First-principles data

Compound  Symmetry  Method  Result
WFeIrRh  I-4m2  DFT (LDA)  electronic DOS in a window of about ±0.2 eV centered on the Fermi energy 0.735 states/eV per atom; average electron speed at the Fermi level 4.152 10⁵ m/s; DOS spin polarization near E_F -6.39 %; maximum atom-resolved spin moment 2.314 Bohr magnetons
Ca2PtNi3  R-3m, No. 166  PET-OMat-S (machine-learned potential)  Voigt–Reuss–Hill shear modulus 47.88 GPa; modulus of elasticity (Hill average) 124.3 GPa; elastic stiffness c11 164.2 GPa; elastic stiffness c12 68.08 GPa; elastic stiffness c13 68.68 GPa; elastic stiffness c33 182.5 GPa
GePbSi2C3Sn  Cm, No. 8  DFT (r2SCAN)  electronic DOS in a window of about ±0.2 eV centered on the Fermi energy 0.062 states/eV per atom
Ge2SnTe4  C2/m, No. 12  MS1  electronic DOS in a window of about ±0.4 eV centered on the Fermi energy 0.389 states/eV per atom